Simulation summary

Q: What does r2SCAN+rVV10 on rev-vdW-DF2 geometries give for an ordered monolayer of the phosphonic acid C10H6F17O3P (R-PO(OH)2 → RPO3H* + ½ H2, R = 1H,1H,2H,2H-perfluorodecyl) on bare Cu(111) (2.6 molecules per nm², 1 per cell) (remark: not checked against measurements)?
A: The average reaction energy per adsorbate (uncoated surface and gas as reference, negative = favourable) is -1.86 eV and the φ (uncoated substrate) is 4.97 eV.

Task: estimate the optB88-vdW on rev-vdW-DF2 geometries result for an ordered monolayer of the thiol C11H24OS (R-SH → RS* + H*, R = 11-hydroxyundecyl, H* on a surface anion) on pristine (-111) facet of monoclinic-phase HfO2 (1-molecule cell, 2.29 molecules/nm²) (remark: not checked against measurements).
Answer: average reaction energy per adsorbate (uncoated surface and gas as reference, negative = favourable) -2.86 eV

Task: estimate the r2SCAN+rVV10 on rev-vdW-DF2 geometries result for an ordered monolayer of the phosphonic acid C2H7O3P (R-PO(OH)2 → RPO3H* + ½ H2, R = ethyl) on bare Ru(0001) substrate (2-molecule cell, 4.54 molecules/nm²) (remark: not checked against measurements).
Answer: average reaction energy per adsorbate (uncoated surface and gas as reference, negative = favourable) -2.54 eV and φ (uncoated substrate) 5.16 eV

Q: What does r2SCAN+rVV10 on rev-vdW-DF2 geometries give for an ordered monolayer of the phosphonic acid C18H39O3P (R-PO(OH)2 → RPO3H* + H*, R = octadecyl, H* on a surface anion) on bare Cu2O(111) (4.84 molecules per nm², 3 per cell) (remark: not checked against measurements; a non-stoichiometric surface may be more stable; not every molecule is bonded to the surface; protons moved, so the layer isn't quite the equation's product; includes a rearrangement of the surface)?
A: The average reaction energy per adsorbate (uncoated surface and gas as reference, negative = favourable) is -3.58 eV.

Q: What does r2SCAN+rVV10 on rev-vdW-DF2 geometries give for an ordered monolayer of the alcohol C12H26O (R-OH → RO* + H*, R = dodecyl, H* on a surface anion) on bare (101) surface of anatase TiO2 (2-molecule cell, 3.45 molecules/nm²) (remark: not checked against measurements; protons moved, so the layer isn't quite the equation's product)?
A: The average reaction energy per adsorbate (uncoated surface and gas as reference, negative = favourable) is -1.98 eV.

Q: What does r2SCAN+rVV10 on rev-vdW-DF2 geometries give for an ordered monolayer of the thiol C8H18S (R-SH → RS* + H*, R = octyl, H* on a surface anion) on bare α-Al2O3(0001) (3.41 molecules per nm², 2 per cell) (remark: not checked against measurements)?
A: The average reaction energy per adsorbate (uncoated surface and gas as reference, negative = favourable) is -2.09 eV.

Task: estimate the optB88-vdW on rev-vdW-DF2 geometries result for an ordered monolayer of the thiol C7H8S (R-SH → RS* + ½ H2, R = benzyl) on bare W(110) substrate (1-molecule cell, 3.54 molecules/nm²) (remark: not checked against measurements).
Answer: average reaction energy per adsorbate (uncoated surface and gas as reference, negative = favourable) -2.95 eV

Task: estimate the optB88-vdW on rev-vdW-DF2 geometries result for an ordered monolayer of the carboxylic acid C13H26O2 (R-COOH → RCOO* + H*, R = dodecyl, H* on a surface anion) on pristine (001) facet of monoclinic-phase WO3 (2-molecule cell, 3.69 molecules/nm²) (remark: not checked against measurements; protons moved, so the layer isn't quite the equation's product).
Answer: average reaction energy per adsorbate (uncoated surface and gas as reference, negative = favourable) -2.74 eV

Q: What does BEEF-vdW on rev-vdW-DF2 geometries give for an ordered monolayer of the thiol C10H5F17S (R-SH → RS* + H*, R = 1H,1H,2H,2H-perfluorodecyl, H* on a surface anion) on pristine (-111) facet of monoclinic-phase ZrO2 (3-molecule cell, 3.38 molecules/nm²) (remark: not checked against measurements; protons moved, so the layer isn't quite the equation's product)?
A: The average reaction energy per adsorbate (uncoated surface and gas as reference, negative = favourable) is -1.65 eV.

Task: estimate the r2SCAN+rVV10 on rev-vdW-DF2 geometries result for an ordered monolayer of the carboxylic acid C5H10O2 (R-COOH → RCOO* + ½ H2, R = butyl) on pristine TiN(100) (2-molecule cell, 4.48 molecules/nm²) (remark: not checked against measurements).
Answer: average reaction energy per adsorbate (uncoated surface and gas as reference, negative = favourable) -2.82 eV and φ (uncoated substrate) 2.79 eV

Q: What does optB88-vdW on rev-vdW-DF2 geometries give for an ordered monolayer of the carboxylic acid C12H24O3 (R-COOH → RCOO* + ½ H2, R = 11-hydroxyundecyl) on bare Mo(110) (4.09 molecules per nm², 2 per cell) (remark: not checked against measurements; a carboxylate has bent over, and binds through its carbon too)?
A: The average reaction energy per adsorbate (uncoated surface and gas as reference, negative = favourable) is -3.66 eV.

Task: estimate the rev-vdW-DF2 result for an ordered monolayer of the phosphonic acid C18H39O3P (R-PO(OH)2 → RPO3H* + H*, R = octadecyl, H* on a surface anion) on bare rutile SnO2(110) (2-molecule cell, 3.11 molecules/nm²) (remark: not checked against measurements; sensitive to the slab's thickness; a proton has passed between the heads, so the equation gives their average form).
Answer: average reaction energy per adsorbate (uncoated surface and gas as reference, negative = favourable) -4.67 eV and monolayer formation energy per unit area from the uncoated surface and the gas (negative if favourable) -14.5 eV/nm²

Q: What does optB88-vdW on rev-vdW-DF2 geometries give for an ordered monolayer of the amine C4H11N (R-NH2 → RNH2*, R = butyl) on bare Co(0001) substrate (1-molecule cell, 3.81 molecules/nm²) (remark: not checked against measurements)?
A: The average reaction energy per adsorbate (uncoated surface and gas as reference, negative = favourable) is -1.20 eV.

Q: What does BEEF-vdW on rev-vdW-DF2 geometries give for an ordered monolayer of the alkyne C8H6 (Si-H* + R-C≡CH → Si-CH=CHR*, R = phenyl) on Si(111) with every atop Si site capped by one H atom (2-molecule cell, 5.21 molecules/nm²) (remark: not checked against measurements)?
A: The average reaction energy per adsorbate (uncoated surface and gas as reference, negative = favourable) is -1.87 eV.

Q: What does rev-vdW-DF2 give for an ordered monolayer of the silanetriol C11H26O3Si (O-H* + R-Si(OH)3 → O-Si(OH)2R* + H2O, R = undecyl) on α-quartz SiO2(0001) surface with a geminal silanol density of 9.7 nm⁻² (1-molecule cell, 4.87 molecules/nm²) (remark: not checked against measurements; the silanes aren't cross-linked; includes a rearrangement of the surface)?
A: The average reaction energy per adsorbate (uncoated surface and gas as reference, negative = favourable) is -1.24 eV and the monolayer formation energy per unit area from the uncoated surface and the gas (negative if favourable) is -6.0 eV/nm².

Q: What does optB88-vdW on rev-vdW-DF2 geometries give for an ordered monolayer of the phosphonic acid C6H7O3P (R-PO(OH)2 → RPO3H* + ½ H2, R = phenyl) on bare Au(111) (4.58 molecules per nm², 2 per cell) (remark: not checked against measurements; without the herringbone reconstruction)?
A: The average reaction energy per adsorbate (uncoated surface and gas as reference, negative = favourable) is -1.10 eV.

Q: What does r2SCAN+rVV10 on rev-vdW-DF2 geometries give for an ordered monolayer of the silanetriol C4H12O3Si (O-H* + R-Si(OH)3 → O-Si(OH)2R* + H2O, R = butyl) on β-Si3N4(0001) (6.0 OH/nm², 6.0 NH/nm²) (1-molecule cell, 2 molecules/nm²) (remark: not checked against measurements; the silanes aren't cross-linked)?
A: The average reaction energy per adsorbate (uncoated surface and gas as reference, negative = favourable) is -0.94 eV.